Calculated properties

We ran HSE06 on a Cl-for-F substitution (Cl_F) in PdNF in P-1 (substituted fraction x = 1/12) and found that its density of states within about 0.4 eV of the Fermi level is 0.127 states/eV per atom.

We ran r2SCAN on Cl substituting for F (next to 1 Sc) in ScAg2CoF7 in Imma (1 in 28) (remark: not the ground state) and found that its calculated widest gap near the Fermi level is 1.146 eV.

We ran r2SCAN on a neutral Ti antisite on the Hf site (Ti_Hf) in hafnium titanium nitride Hf6TiN7 in R-3 (28 atoms per supercell, pure elements as reference) (remark: doubtful) and found that its formation energy is -0.07 eV.

When Ge substituting for Sn (site 1 of 2) in InSn3Te4 in P4/mmm (1 in 12) is calculated with r2SCAN, the lattice constant a is 4.454 Å, the lattice constant c is 12.71 Å, the mean distance from the doped site to its 6 nearest neighbours is 3.074 Å and the change in volume per atom is -1.085 %.

When a neutral Ba vacancy (V_Ba) in ordered Ba0.5Sr0.5Te in P4/mmm (32-atom host supercell) is calculated with r2SCAN (remark: doubtful: the moment doesn't fit the electron count, so bands are partly filled on this k-mesh), the net spin moment of the cell is 1.781 μB and the largest spin moment on one atom is 0.138 μB.

We ran r2SCAN on YScTi2V2Ir4 in C222 and found that its density of states within about 0.4 eV of the Fermi level is 0.730 states/eV per atom, its shear modulus (Hill average) is 47.91 GPa, its Young's modulus (Hill average) is 131.6 GPa, its energy of mixing from YTiVIr2 and ScTiVIr2 in the I-4m2 structure is 3.169 meV/atom, its Poisson's ratio (Hill average) is 0.373 and its longitudinal speed of sound in a polycrystal is 4.849 km/s.

When a neutral Se vacancy (V_Se) (site 2 of 3) in a sheet of ordered HfPtS1.5Se2.5 (36-atom host supercell) is calculated with PBEsol (remark: doubtful), the ionization energy is 5.44 eV.

We ran PBEsol on the (110) surface plane of CoPt3Cu2 intermetallic in Pmm2 (film thickness 6.5 Å) and found that its work function is 5.44 eV.